Calculated properties

Q: What does r²SCAN+rVV10 give for rhombohedral CaPtF6(10-11)/orthorhombic GeAsSe(001)?
A: The work of separation (WoS) is 0.244 J/m^2, the minimum interfacial distance is 2.89 Å and the interface dipole is 0.392 eV.

Task: estimate the r²SCAN+rVV10 result for cubic Li2S(110)/cubic CdS(110).
Answer: work of separation (WoS) 1.13 J/m^2, minimum interfacial distance 2.45 Å and interface dipole -0.974 eV

Q: What does r²SCAN+rVV10 give for tetragonal BaMoO4(001)/cubic MnSe(100)?
A: The work of separation (WoS) is 0.814 J/m^2, the minimum interfacial distance is 2.21 Å and the interface dipole is -1.11 eV.

Task: estimate the r²SCAN+rVV10 result for orthorhombic PbCl2(001)/hexagonal CdSe(0001)A.
Answer: work of separation (WoS) 0.462 J/m^2, minimum interfacial distance 2.75 Å and interface dipole -0.475 eV